First-principles data

compound & method & remark & effective work function [eV] \\
\hline
Pb$_{3}$Sr/a-HfO$_{2}$ & r2SCAN & a learned potential made the glass; this method failed a lab check: effective work function on HfO₂ & 3.44 \\